IrCdRbI2Br2Cl2 (space group P1) was studied in r²SCAN+D3(BJ)-ATM+SOC, where its enthalpy of mixing ΔH_mix from the C2 end members RbCdIrBr4Cl2 and RbCdIrI4Cl2 equals -6.742 meV atom⁻¹.